rev-vdW-DF2 gives a (112̄0)-oriented surface of Au₃Sb₂ [R3̄m] (t_film = 7.9 Å) a density of states within about 0.2 eV of the Fermi level of 0.541 states/eV per atom.